{"compound": "O in place of one Al atom 2.8 Å below the Al-terminated RuAl(100) surface", "system": "O relaxes off the site", "method": "rev-vdW-DF2", "remark": "this method missed its lab check on pure metals", "formation energy of substitutional O on the Al site relative to H2O(g) − H2(g) and Al(s) [eV]": 4.51, "segregation energy ΔE_seg referenced to a like site 5.8 Å beneath the surface (negative values favour this site) [eV]": -0.23}
{"compound": "amorphous Ga-Zn mixed oxide with a molar Ga-to-Zn ratio of 1:2", "system": "Zn atom (bonded to 4 O at 1.93 to 2.18 Å), pristine structure from quench run 2", "method": "HSE06 on r²SCAN geometries", "remark": "such values missed their lab check; a learned potential made the glass", "C_Q (e²qQ/h) of ⁶⁷Zn [MHz]": 25.5}
{"compound": "amorphous HfO2 with 6.7 OH per nm²", "system": "reaction O-H* + O-Hf(NEtMe)3* → (O)2Hf(NEtMe)2* + HNEtMe (later ligand exchange; following O-H* + Hf(NEtMe)4 → O-Hf(NEtMe)3* + HNEtMe; the grafted Hf is bonded to two O and one OH of the surface), 1.19 nm² cell", "method": "r²SCAN+rVV10", "remark": "one patch of a glass that a learned potential made; other bonds change too", "ZPE(separated products) − ZPE(initial state) [eV]": 0.02}
{"compound": "SiFI3* on Si-terminated NbSi2(10-12)", "method": "optB88-vdW//rev-vdW-DF2", "remark": "the same calculation in rev-vdW-DF2 missed its lab check on binding energies", "adsorption free energy in the harmonic approximation at 200 °C and 10 Pa [eV]": 0.53, "adsorption free energy in the harmonic approximation at 300 °C and 10 Pa [eV]": 0.79, "adsorption free energy in the harmonic approximation at 400 °C and 10 Pa [eV]": 1.06}